[DFT-r2SCAN] Ni2PtCu2Ga2 in C2/m, No. 12: average Bader volume of Ni = 11.3 Å3, average Bader volume of Pt = 19.4 Å3, average Bader volume of Cu = 11.1 Å3, average Bader volume of Ga = 11.7 Å3
[DFT-r2SCAN] CsPaWO6 in Imma, No. 74: average Bader volume of Cs = 39.9 Å3, average Bader volume of Pa = 15.8 Å3, average Bader volume of W = 8.6 Å3, average Bader volume of O = 16.0 Å3
[DFT-r2SCAN] La6In2Ga in P-62m, No. 189: average Bader volume of La = 30.1 Å3, average Bader volume of In = 42.1 Å3, average Bader volume of Ga = 35.4 Å3
[r2SCAN+rVV10] TaV2Te6 in C2/m, No. 12: average Bader volume of Ta = 15.6 Å3, average Bader volume of V = 11.6 Å3, average Bader volume of Te = 34.8 Å3